Simulation summary

[PBEsol, with independent particles] hexagonal Zr5CuIn3 (space group No. 193), gap: HSE06: thickness for an optical density of 3 at 193 nm = 41 nm, film's refractive index n at 193 nm = 1.94, film's extinction coefficient k at 193 nm = 2.54